{"formula": "Ga5In2Sb7", "sg": "I-4m2", "case": "Cd incorporated on the Ga sublattice (site 1 of 3), 1 out of 10", "xc": "HSE06", "calculated highest occupied to lowest unoccupied eigenvalue gap [eV]": 0.000}
{"formula": "SrGeF6", "sg": "R-3", "case": "neutral F interstitial, 32-atom cell", "xc": "DD-r2SCANH", "calculated highest occupied to lowest unoccupied eigenvalue gap [eV]": 9.227, "net spin magnetic moment per cell [μB]": 1, "maximum local spin moment [μB]": 0.873}
{"formula": "Sn4S6SeTe", "sg": "Cm", "case": "Sb substituting for Sn (next to 5 S and 1 Te), 1 in 8", "xc": "MN15-L", "calculated highest occupied to lowest unoccupied eigenvalue gap [eV]": 0.000}
{"formula": "Sn2ZnMgAs4", "sg": "I-4", "case": "Ga incorporated on the Sn sublattice (site 1 of 2), 1 out of 10", "xc": "HSE06", "calculated highest occupied to lowest unoccupied eigenvalue gap [eV]": 0.000}